We ran HSE06 hybrid DFT on the complex formed by a substitutional germanium atom and a substitutional nitrogen atom (Ge_C–N_C) in diamond (carbon) (charge 0, spin 1/2, about Cs symmetry, nucleus: C with 4 C at 1.54 to 1.55 Å, 2.52 Å from the atom with the most spin, mean of 2 alike) and found that its A_iso(¹³C) is 12.1 MHz, its ¹³C anisotropic hyperfine parameter b (A∥ = a + 2b) is 1.23 MHz, its integrated spin magnetization in the atom's Voronoi volume is 0.009 electrons, its site-projected net spin of s character (PAW sphere) is 0.002 electrons and its site-projected net spin of p character (PAW sphere) is 0.005 electrons.
We ran DD-PBE0 on HSE06 geometries on the complex formed by a chlorine atom occupying a carbon lattice site and a magnesium atom occupying a silicon lattice site (Cl_C–Mg_Si) in 4H-silicon carbide (4H polytype, charge 0, spin 1/2, on the hexagonal site of C and the quasi-cubic site of Si, about C1 symmetry, nucleus: C with 4 Si at 1.88 to 1.90 Å, 4.39 Å from the atom with the most spin) and found that its A_iso(¹³C) is 23.9 MHz, its ¹³C anisotropic hyperfine parameter b (A∥ = a + 2b) is 1.50 MHz and its integrated spin magnetization in the atom's Voronoi volume is 0.016 electrons.
When C on O's site next to Sc on Zr's site in monoclinic ZrO2 (P21/c) (charge 0, spin 1/2, on the O site with 3 Zr at a mean 2.09 Å, about C1 symmetry, nucleus: C with 1 O at 1.41 Å, 3 Zr at 2.22 to 2.81 Å and 1 Sc at 2.30 Å, part of the defect and with the most spin) is calculated with DD-PBE0 on HSE06 geometries (remark: this charge is never the stable one), the A_iso(¹³C) is 69.2 MHz, the ¹³C anisotropic hyperfine parameter b (A∥ = a + 2b) is 58.1 MHz and the integrated spin magnetization in the atom's Voronoi volume is 0.629 electrons.
When the complex formed by a carbon atom occupying an oxygen lattice site and a tantalum atom occupying a hafnium lattice site (C_O–Ta_Hf) in m-hafnium oxide (charge +2, spin 1/2, on the O site with 3 Hf at a mean 2.08 Å, about C1 symmetry, nucleus: C with 1 O at 1.44 Å, 1 Ta at 2.05 Å and 1 Hf at 2.28 Å, part of the defect and with the most spin) is calculated with DD-PBE0 on HSE06 geometries, the A_iso(¹³C) is 82.0 MHz, the ¹³C anisotropic hyperfine parameter b (A∥ = a + 2b) is 62.0 MHz and the integrated spin magnetization in the atom's Voronoi volume is 0.678 electrons.
We ran PBEsol on HSE06 geometries on C on Al's site next to Mg on Al's site in α-Al2O3 (R-3c) (charge +1, spin 1/2, about C1 symmetry, nucleus: C with 3 O at 1.29 to 1.30 Å, part of the defect, 2.85 Å from the atom with the most spin) and found that its A_iso(¹³C) is -0.22 MHz, its ¹³C anisotropic hyperfine parameter b (A∥ = a + 2b) is 0.63 MHz and its integrated spin magnetization in the atom's Voronoi volume is 0.000 electrons.
We ran PBEsol on HSE06 geometries on C on N's site next to a vacancy of B in BN (F-43m) (charge 0, spin 1, about C3v symmetry, nucleus: C with 3 B at 1.56 Å, part of the defect, 2.78 Å from the atom with the most spin) and found that its A_iso(¹³C) is -1.01 MHz, its ¹³C anisotropic hyperfine parameter b (A∥ = a + 2b) is -2.68 MHz and its integrated spin magnetization in the atom's Voronoi volume is -0.022 electrons.
We ran DD-PBE0 on HSE06 geometries on C on O's site next to C on O's site in HfZrO4 (Pc) (polar orthorhombic phase, Hf and Zr in alternate (001) planes, charge +1, spin 1/2, on the O site with 2 Hf and 2 Zr at a mean 2.19 Å and the O site with 2 Hf and 2 Zr at a mean 2.19 Å, about C1 symmetry, nucleus: C with 1 C at 1.30 Å, 2 Zr at 2.24 to 2.28 Å and 2 Hf at 2.43 to 2.62 Å, part of the defect and with the most spin) (remark: this charge is never the stable one) and found that its A_iso(¹³C) is 1.56 MHz, its ¹³C anisotropic hyperfine parameter b (A∥ = a + 2b) is 25.3 MHz and its integrated spin magnetization in the atom's Voronoi volume is 0.280 electrons.